First-principles data

ordered Ba₀.₅Sr₀.₅FeS₃ (Fm-3m)
functional: HSE12s
magnetic moment per atom: 1.0 Bohr magnetons per atom

NiSe₂ (nickel diselenide) (P-3m1)
functional: OFR2
mean density of states in a window of roughly ±0.4 eV centred on EF: 0.467 states/eV per atom

TiNbGeC (P-3m1)
functional: r²SCAN+rVV10
mean density of states in a window of roughly ±0.2 eV centred on EF: 0.410 states/eV per atom

ordered HfS₂Br₁.₅Cl₀.₅ (P1)
functional: LDA
hole eff. mass (directional harmonic avg.): 1.927 m0

LaYRu₂Co₂B₄ (C222), uniaxial ε_[100] = +1.5%, ε⊥ = 0
functional: BEEF-vdW
mean density of states in a window of roughly ±0.2 eV centred on EF: 0.279 states/eV per atom
strain-induced change in total energy: 2.785 meV per atom
σ (uniaxial, tension positive): 4.438 GPa

Fr₂K₂OCl₂ (I4/mmm)
functional: optPBE-vdW
remark: doubtful
hole eff. mass (directional harmonic avg.): 1.757 m0

ordered InP₀.₇₅As₀.₂₅ (P3m1), uniaxial ε_[0001] = +2.4%, ε⊥ = 0
functional: PBEsol+D3
calculated bandgap: 0.2 eV

Ga7As3Sb4 (R3m)
functional: r²SCAN0+SOC
calculated bandgap: 0.6 eV

MgHg3Te4 (I-42m)
functional: r2SCAN
elastic modulus C33: 50.00 GPa
elastic modulus C44: 19.75 GPa
ν_VRH: 0.344
polycrystalline longitudinal elastic wave velocity vl: 2.926 km s⁻¹
aggregate shear-wave velocity VS: 1.428 km s⁻¹
θD from elastic constants: 145.9 K

ZnSiPSb (Cc), -0.75% (001) biaxial strain
functional: HISS+SOC
calculated lowest direct bandgap: 1.704 eV

GaB4As2P2Sb (P1)
functional: MS-B86bl
remark: doubtful
conduction-band effective mass: 0.30 m0

MgIn₂HfO₆ (R3)
functional: PBEsol
average electronic part of the relative permittivity: 4.504
mean long-wavelength refractive index: 2.122
optical anisotropy Δn (ne − no): -0.068

Ca₂NiPd (Fm-3m), fixed Ca₂PtPd cell
functional: PBEsol
calculated bandgap: 0.0 eV

TaZrWMo (P4mm)
functional: PBEsol
electrical resistivity at 300 K: 14 micro-ohm cm

RbTaF6 (Fm-3m)
functional: PBEsol+D3(BJ)-ATM
V/N: 25 Å³ per atom

ordered Cd₀.₂Hg₀.₄Mg₀.₄Te (R3m)
functional: r²SCAN+SOC
remark: doubtful: it includes the strain energy of another functional's geometry
E_form: -0.6 eV atom⁻¹

KTl₂InBr₄ (P2/m)
functional: r2SCAN
remark: doubtful
conduction-band effective mass: 0.35 m0

VNi (P21/m), -1.6% uniaxial strain along [010]
functional: r2SCAN
lowest ω_opt(Γ) (< 0 if imaginary): 137.4 cm⁻¹

Li2BaSbP (I4mm)
functional: PET-OMat-S (machine-learned potential)
V/N: 24 Å³ per atom

ordered Ti₃Mo₀.₅W₀.₅Co₂ (I4/mmm)
functional: PBEsol
mean density of states in a window of roughly ±0.4 eV centred on EF: 0.937 states/eV per atom
G_Hill: 57.09 GPa
aggregate Young's modulus Y (VRH): 155.8 GPa
maximum zone-centre phonon frequency ω_max of the modelled cell: 327.4 cm⁻¹
ΔH_mix relative to Ti₃WCo₂ (P4/mmm) and Ti₃MoCo₂ (P4/mmm): 1.800 meV per atom
ν_VRH: 0.364

Ir₃In₂Al (P4/mmm)
functional: PBEsol
calculated bandgap: 0.0 eV

Cu2InGaTe4 (I-42m), +0.5% biaxial strain in the (001) plane
functional: PET-MAD-S 1.6 (machine-learned potential)
lowest ω_opt(Γ) (< 0 if imaginary): 52.68 cm⁻¹

ordered In₀.₅Al₀.₅N (P-4m2), pressure: 1.5 GPa
functional: PBEsol
remark: doubtful
average electronic part of the relative permittivity: 6.327
lattice thermal conductivity at 300 K, averaged over x, y and z: 108.5 W/m-K
phonon thermal conductivity κph in the plane normal to c at 300 K: 122.4 W/m-K
lattice thermal conductivity κL along c at 300 K: 80.62 W/m-K
mean phonon thermal conductivity κph at 300 K, excluding phonon-isotope scattering: 109.8 W/m-K
mean long-wavelength refractive index: 2.515

PtZnF₆ (R-3)
functional: revM11
calculated lowest direct bandgap: 10.48 eV

CdTl₄Sb₄Se (R3m)
functional: vdW-DF2
V/N: 42 Å³ per atom

Zn2STe (P3m1), +3% uniaxial strain along [11-20], other dimensions held
functional: MACE-MPA-0 (machine-learned potential)
lowest ω_opt(Γ) (< 0 if imaginary): 32.31 cm⁻¹

BaAgCu (P-6m2)
functional: PBEsol
E_form: -0.1 eV atom⁻¹

In2GaAl2N5 (I-4m2)
functional: PET-OMAD-S (machine-learned potential)
E_form: -0.7 eV atom⁻¹

Cu₂ZrCl₆ (R-3)
functional: LDA
G_Hill: 10.95 GPa
aggregate Young's modulus Y (VRH): 29.49 GPa
elastic modulus C11: 56.64 GPa
elastic modulus C12: 35.91 GPa
elastic modulus C13: 17.06 GPa

BiSbOS₂ (Ima2), fixed YBiOS₂ cell
functional: r2SCAN
remark: without LO-TO splitting
maximum zone-center phonon frequency (no LO-TO splitting): 452 cm⁻¹

ordered In₀.₂₅Al₀.₂₅Ga₀.₅Te₀.₂₅Se₀.₇₅ (Cm), +1.6% (100) biaxial strain
functional: LDA
strain-induced change in total energy: 3.920 meV per atom
⟨σ∥⟩ (tension positive): 1.439 GPa

Na4AuBr2Cl (P2/m)
functional: optB88-vdW
E_form: -1.5 eV atom⁻¹